CaNiIn4 (space group Cmcm) by GGA-PBEsol → electronic density of states near the Fermi level (within about 0.4 eV) 0.391 states/eV per atom
cubic LaScNi4 (space group F-43m, no. 216), neutral Sc_La, 24 atoms/cell by LDA → electronic density of states near the Fermi level (within about 0.4 eV) 0.768 states/eV per atom
Ti2Rh (space group I4/mmm) by BLYP → electronic density of states near the Fermi level (within about 0.4 eV) 0.672 states/eV per atom
YPdAl5 (space group P4/mmm), Zn substituting for Pd, 1 in 4 by r²SCAN → electronic density of states near the Fermi level (within about 0.4 eV) 0.292 states/eV per atom